Q: What does vdW-DF2 give for digallium tritelluride (C2/m)?
A: The volume is 36.5 Å³/atom.

Task: estimate the r²SCAN+rVV10 result for PtCu2 (C2/m).
Answer: formation energy -0.14 eV/atom

Task: estimate the HSE06 result for AgCNSe (Pnnm).
Answer: formation energy 0.25 eV/atom

Q: What does PBEsol+DMFT give for TaNb5 (C2/m)?
A: The largest lasting moment of a d shell in the paramagnet is 0.154 μB, the largest instantaneous moment of a d shell is 1.742 μB and the mass enhancement of the quasiparticles is 1.099.

Task: estimate the PBEsol result for Mg2Cd2SeTe3 (Fmm2).
Answer: theoretical smallest direct gap 1.344 eV

Q: What does r²SCAN give for TiTa2Sb (P42/mmc)?
A: The density of states within about 0.2 eV of the Fermi level is 1.045 states/eV per atom.

Task: estimate the LDA result for ZrSi3C4 (P-4m2).
Answer: electron effective mass 0.49 m_e

Q: What does vdW-DF-cx give for LiYCl4 (C2/m) (+2% uniaxial strain along [010])?
A: The lowest optical phonon at the zone centre (negative if imaginary) is 65.54 cm⁻¹.

Q: What does PBEsol give for zircon-type lutetium orthophosphate (ε_[001] = +3%, uniaxial)?
A: The energy relative to the unstrained cell is 9.192 meV/atom and the uniaxial stress, positive in tension is 8.331 GPa.

Task: estimate the HSE06 result for Sc3S4 (I4/mmm) (under biaxial strain of +0.8% in the (100) plane).
Answer: density of states within about 0.2 eV of the Fermi level 0.222 states/eV per atom, energy relative to the unstrained cell 1.759 meV/atom and mean in-plane stress, positive in tension 1.739 GPa

Q: What does PBEsol give for ZnMnF6 (R-3)?
A: The formation energy is -2.34 eV/atom.

Task: estimate the r²SCAN+D3(BJ) result for H4SnAs2F2 (C2/m).
Answer: volume 15.3 Å³/atom

Task: estimate the r²SCAN+D3(BJ)-ATM result for Li6SbO5I (F-43m) (remark: doubtful).
Answer: hole mass (harmonic mean over directions) 2.596 m_e

Task: estimate the r²SCAN result for Ni4NbWAl6 (C2/m) (constrained to the Ti4NbWAl6 lattice).
Answer: mean distance to the nearest neighbour 2.749 Å and mean distance from the Ni site to its 12 nearest neighbours 2.814 Å

Q: What does PBEsol give for Si3Ge5 (Pmm2) (remark: without LO-TO splitting)?
A: The highest zone-center phonon is 468 cm-1.

Q: What does r²SCAN give for Hg4CdSe2Te3 (Imm2) (biaxially strained by +1% in the (010) plane, cell otherwise fixed)?
A: The energy relative to the unstrained cell is 1.976 meV/atom and the mean in-plane stress, positive in tension is 0.941 GPa.

Task: estimate the HSE06 result for AlGa3N2PAs (Cm).
Answer: theoretical band gap 0.00 eV

Q: What does HSE06 give for Rb2ZnO2 (I4/mmm)?
A: The theoretical band gap is 3.39 eV.

Q: What does r²SCAN give for InGaB2N4 (I-42m) (ε_[001] = -0.8%, uniaxial)?
A: The energy relative to the unstrained cell is 0.685 meV/atom and the uniaxial stress, positive in tension is -2.801 GPa.

Q: What does r²SCAN give for HZO (Pc)?
A: The lattice constant a is 5.078 Å, the lattice constant b is 5.051 Å, the lattice constant c is 5.266 Å, the density is 8.204 g/cm³, the mean distance to the nearest neighbour is 2.064 Å and the β of the conventional cell is 90.17 °.

Q: What does BLYP give for Sr9PN5 (Cm)?
A: The electron effective mass is 0.26 m_e.

Q: What does r²SCAN+D3(BJ)-ATM give for calcium peroxide (Pna21) (biaxially strained by -3% in the (001) plane, cell otherwise fixed)?
A: The energy relative to the unstrained cell is 17.08 meV/atom and the mean in-plane stress, positive in tension is -7.822 GPa.

Task: estimate the MACE-MPA-0 (machine-learned potential) result for MgAg2SnSSe3 (Cm).
Answer: lowest optical phonon at the zone centre (negative if imaginary) 40.59 cm⁻¹

Q: What does PBEsol give for Ag2Ni5 (I4/mmm)?
A: The formation energy is 0.13 eV/atom.